With r2SCAN shifted to the HSE06 gap, we obtain for Li2Ti2CoIrSi2 (P-4m2) a calculated absorption onset relative to the band gap of 0.28 eV, a direct absorption onset at α = 10 μm⁻¹ of 2.22 eV, a direct absorption coefficient at 589 nm of 3.9 per μm and an ideal PCE at 0.5 μm absorber thickness (direct transitions only) of 18.6 %.